At the DD-RSH-CAM level, ScGaAl2N4 in Cmmm shows a calculated width of the largest electronic gap close to EF of 3.935 eV and a calculated HOMO-LUMO gap of 3.935 eV. According to r2SCAN, neutral Ir_Co (next to 4 Si) in IrCo3Si2 in Pmc21 (24-atom supercell) has a mean radial displacement of the defect's first coordination shell (positive outward) of 0.077 Å and a largest displacement magnitude among host-lattice atoms of 0.105 Å. According to r2SCAN, a neutral Rb vacancy in RbAuZnS2 in Cmme (30-atom cell) has a mean radial displacement of the defect's first coordination shell (positive outward) of -0.005 Å and a largest displacement magnitude among host-lattice atoms of 0.386 Å. According to HSE06, a (100)-oriented La8AgGa2 surface in C2/m (18.1 Å slab) has a work function φ of 2.88 eV. At the HISS level, FeMnPtPd2Ni3 in Pm (remark: doubtful: the cell isn't fully relaxed) shows a V/N of 14.2 Å³/atom. According to PBEsol, PbBiAsO5 in P-1 has an average ε∞ of 4.765 and a polarization-averaged long-wavelength refractive index of 2.183. According to optB86b-vdW, Si_Cr in C15 TiCr2 (1 in every 16 substituted) has an electronic density of states near the Fermi level (within about 0.4 eV) of 0.859 states/eV per atom. At the HISS level, a (100) slab of YMnSiN (with a thickness of about 7 Å, orientation given in the ordered crystal's own axes) shows a net magnetization of 0.92 μB/atom. At the r2SCAN level, Al_V in palmierite-type Sr3V2O8 (1 in every 8 substituted) shows a net spin magnetic moment per cell of 2 μB and a maximum local spin moment of 0.425 μB. At the HSE06 level, Rb_Ba in BaAgSeF in P4/nmm (1 in every 8 substituted) shows a calculated width of the largest electronic gap close to EF of 2.176 eV and a calculated HOMO-LUMO gap of 0.000 eV. At the HSE06 level, Ir5Cu2 in Immm shows a calculated band gap of 0.00 eV. According to r2SCAN, Al_Si (site 1 of 3) in Sr4GaSi3 in Pmm2 (1 in every 12 substituted) has a ΔE_sub of 0.44 eV. At the PBEsol level, TaTiNb5Pd in Immm shows a V/N of 16.9 Å³/atom. At the HSE06 level, a (110)-oriented L21 Zr2TiAl surface (4.8 Å slab) shows a calculated band gap of 0.00 eV. According to PBEsol, a neutral N vacancy (site 3 of 3) in Sc6N5 in C2/m (33-atom cell) has an electronic density of states near the Fermi level (within about 0.4 eV) of 0.303 states/eV per atom. At the TASK level, a neutral Hf-on-La antisite in LaHf2Ir2 in I4/mmm (25-atom cell) shows an electronic density of states near the Fermi level (within about 0.4 eV) of 0.743 states/eV per atom.